First-principles data

Compound & Method & C-O distance in the transition state (breaking bond) [Å] & Magnitude of the transition state's imaginary frequency (rigid slab) [cm-1] & Net Bader charge on the adsorbate in the transition state [e] & Zero-point correction to the forward barrier [eV] \\
\hline
decomposition of adsorbed CH$_2$OH to adsorbed CH$_2$ and adsorbed OH on the Mo(110) surface & rev-vdW-DF2 & 1.73 & 396 & -0.72 & -0.07 \\